Calculated properties

Task: estimate the MACE-MPA-0 (machine-learned potential) result for InIr7 [Fm-3m, cubic].
Answer: polycrystalline P-wave velocity 5.213 km s⁻¹, transverse sound velocity v_t of the polycrystalline aggregate 2.831 km s⁻¹ and θ_D from the mean sound velocity 381.8 K

Task: estimate the PET-OMAD-S (machine-learned potential) result for LuLiCs2I6 [Fm-3m, cubic].
Answer: polycrystalline P-wave velocity 1.995 km s⁻¹, transverse sound velocity v_t of the polycrystalline aggregate 0.957 km s⁻¹ and θ_D from the mean sound velocity 93.53 K

Q: What does SevenNet-0 (machine-learned potential) give for ZrRuFeSn [F-43m] (on the lattice of ZrRuFeGe)?
A: The polycrystalline P-wave velocity is 5.455 km s⁻¹, the transverse sound velocity v_t of the polycrystalline aggregate is 1.627 km s⁻¹ and the θ_D from the mean sound velocity is 225.0 K.

Task: estimate the DFT-PBEsol result for Al6Rh2IrCo2Ru [Fmm2, orthorhombic].
Answer: polycrystalline P-wave velocity 6.697 km s⁻¹, transverse sound velocity v_t of the polycrystalline aggregate 3.870 km s⁻¹ and θ_D from the mean sound velocity 550.1 K

Q: What does DFT-PBEsol give for Ni2RhFe [P4/mmm, tetragonal]?
A: The polycrystalline P-wave velocity is 6.127 km s⁻¹, the transverse sound velocity v_t of the polycrystalline aggregate is 3.300 km s⁻¹ and the θ_D from the mean sound velocity is 485.2 K.

Q: What does SevenNet-l3i5 (machine-learned potential) give for SnCs2F6 [Fm-3m, cubic]?
A: The polycrystalline P-wave velocity is 2.157 km s⁻¹, the transverse sound velocity v_t of the polycrystalline aggregate is 1.096 km s⁻¹ and the θ_D from the mean sound velocity is 129.1 K.

Task: estimate the MACE-MPA-0 (machine-learned potential) result for Fe3Mo [Pm-3m, cubic].
Answer: polycrystalline P-wave velocity 5.229 km s⁻¹, transverse sound velocity v_t of the polycrystalline aggregate 2.589 km s⁻¹ and θ_D from the mean sound velocity 382.1 K

Q: What does SevenNet-l3i5 (machine-learned potential) give for YCr4Cu3O12 [Im-3]?
A: The polycrystalline P-wave velocity is 7.283 km s⁻¹, the transverse sound velocity v_t of the polycrystalline aggregate is 3.690 km s⁻¹ and the θ_D from the mean sound velocity is 569.3 K.

Q: What does PET-OMat-S (machine-learned potential) give for TiRuFeAl [F-43m]?
A: The polycrystalline P-wave velocity is 6.410 km s⁻¹, the transverse sound velocity v_t of the polycrystalline aggregate is 3.471 km s⁻¹ and the θ_D from the mean sound velocity is 486.4 K.

Task: estimate the PET-OMAD-S (machine-learned potential) result for KAsN2 [Fd-3m, cubic].
Answer: polycrystalline P-wave velocity 6.560 km s⁻¹, transverse sound velocity v_t of the polycrystalline aggregate 3.656 km s⁻¹ and θ_D from the mean sound velocity 472.4 K

Task: estimate the PET-OMat-S (machine-learned potential) result for VHf3N [Pm-3m, cubic].
Answer: polycrystalline P-wave velocity 4.786 km s⁻¹, transverse sound velocity v_t of the polycrystalline aggregate 2.685 km s⁻¹ and θ_D from the mean sound velocity 345.8 K

Q: What does MACE-MPA-0 (machine-learned potential) give for Bi2Lu6O [Fm-3m, cubic]?
A: The polycrystalline P-wave velocity is 2.151 km s⁻¹, the transverse sound velocity v_t of the polycrystalline aggregate is 0.859 km s⁻¹ and the θ_D from the mean sound velocity is 101.2 K.